DFT results

* C12H14N2O4SZn [P-1]: r²SCAN+rVV10 calculated bandgap 2.33 eV
* Sn2Fe [C2/m]: DFT (r2SCAN) E_f 0.20 eV atom⁻¹